Calculated properties

Q: What does DFT-r2SCAN give for Ca4CuGa3 (Pmm2)?
A: The ε_2^inter(3 eV) is 6.3 and the ε_2^inter(5 eV) is 5.3.